First-principles data

Formula	System	Functional	Remark	Result
Si at the Mo/TiN coincidence phase boundary, (110) plane of Mo against the N-terminated (111) plane of TiN	one impurity atom per 0.98 nm², near-coincidence match of 14:13 surface cells, in-plane rotation 0.8°, misfit accommodated by straining TiN 0.2% and -2.7%	r²SCAN	this method missed its lab check; an idealized interface, with no sites tried inside the TiN; the fracture surfaces are metastable	Rice-Wang change in the work of separation per solute atom (negative if embrittling) (solute on the Mo fracture surface) -1.35 eV; change in the work of separation per area (solute on the Mo fracture surface) -0.22 J/m²
P at the Σ9 (114)[1-10] symmetric tilt grain boundary in fcc Ir	one solute atom per 1.25 nm²	GGA-PBEsol	only its sign in r2SCAN was checked against measurements; the parted cell's thin grains changed as it relaxed	Rice-Wang change in the work of separation per solute atom (negative if embrittling) (solute left where the cleavage finds it) -0.82 eV
F at the (11-21)[1-100] symmetric tilt grain boundary in hcp Ru	one solute atom per 0.84 nm²	r²SCAN	only its sign was checked against measurements; the host has moments that may be an artifact	Rice-Wang change in the work of separation per solute atom (negative if embrittling) (solute left where the cleavage finds it) -4.39 eV; change in the work of separation per area (solute left where the cleavage finds it) -0.84 J/m²
P substituting for Al at the Σ5 (310)[001] symmetric tilt grain boundary in θ-CuAl2	one solute atom per 0.91 nm²	r²SCAN	not checked against measurements	Rice-Wang change in the work of separation per solute atom (negative if embrittling) (solute at its most stable site on either fracture surface) -0.63 eV; change in the work of separation per area (solute at its most stable site on either fracture surface) -0.11 J/m²; free-surface segregation energy from a substitutional site in bulk CuAl2 (negative if bound) (solute at its most stable site on either fracture surface) -1.14 eV
interstitial O at the coincidence interface of NiAl(110) with bcc Ta(110)	Γ = 1/0.70 atoms/nm², 2:3 interface supercell, twisted by 0°, Ta lattice strained 0.1% and 0.1%	GGA-PBEsol	the same calculation in r2SCAN missed its lab check; an idealized interface, with no sites tried inside the Ta; the conductor would break within itself first	Rice-Wang change in the work of separation per solute atom (negative if embrittling) (solute on the NiAl fracture surface) 1.18 eV
carbon solute at the Σ9 (114)[1-10] coincidence-site-lattice symmetric tilt boundary in bcc molybdenum	A = 0.84 nm² per solute	GGA-PBEsol	only its sign in r2SCAN was checked against measurements	Rice-Wang change in the work of separation per solute atom (negative if embrittling) (solute left where the cleavage finds it) 0.59 eV
Ag at the Σ5 (210)[001] symmetric tilt grain boundary in fcc Cu	one solute atom per 0.86 nm²	r²SCAN	only its sign was checked against measurements	Rice-Wang change in the work of separation per solute atom (negative if embrittling) (solute at its most stable site on either fracture surface) -0.26 eV; change in the work of separation per area (solute at its most stable site on either fracture surface) -0.05 J/m²
interstitial O at the (103)[010] symmetric tilt grain boundary in C11b MoSi2	one solute atom per 0.99 nm²	RPBE	not checked against measurements	Rice-Wang change in the work of separation per solute atom (negative if embrittling) (solute at its most stable site on either fracture surface) -3.31 eV